Crystal & Space group & Case & Functional & Result & expt. \\
\hline
Y$_{4}$Zn$_{3}$Ga & R$\bar{3}$m & at 2 GPa & DFT-r2SCAN & lattice constant a 4.992 Å; lattice constant c 24.51 Å; density 5.852 g/cm³; mean distance to the nearest neighbour 3.034 Å; shortest distance from Y to its first shell of neighbours 3.009 Å; longest distance from Y to its first shell of neighbours 3.120 Å & - \\
Cr$_{3}$Pt$_{5}$ & P4/mmm & - & DFT-r2SCAN & net magnetic moment 1.23 μB per atom & - \\
RuS$_{2}$ & P$\bar{3}$m1 & - & r²SCAN+D3(BJ) & density 5.506 g/cm³; mean distance to the nearest neighbour 2.357 Å; lattice constant a 3.398 Å; lattice constant c 4.981 Å; shortest distance from Ru to another atom 2.357 Å & RuS2 (C2 type, Pa-3): density 6.14 g/cm³ \\
SrPtSn & P2$_{1}$3 & - & MACE-MPA-0 (machine-learned potential) & bulk modulus 49 GPa & - \\